According to ωB97M-V//ωB97X-D3(BJ), gaseous THF (name: tetrahydrofuran) has a cation relaxation energy (E_relaxed − E_neutral geometry) of -0.14 eV.
At the ωB97M-V//ωB97X-D3(BJ) level, gaseous P(NH2)2 (name: diamidophosphorus) shows a cation relaxation energy (E_relaxed − E_neutral geometry) of -0.82 eV.
According to ωB97M-V//ωB97X-D3(BJ), gaseous Sn(NEtMe)2 (name: bis(ethylmethylamido)tin) has a cation relaxation energy (E_relaxed − E_neutral geometry) of -0.45 eV and an energy of the relaxed anion relative to the anion at the neutral geometry of -0.27 eV.
According to ωB97M-V//ωB97X-D3(BJ), gaseous IrOF4 (name: tetrafluorooxoiridium) has a cation relaxation energy (E_relaxed − E_neutral geometry) of -0.64 eV.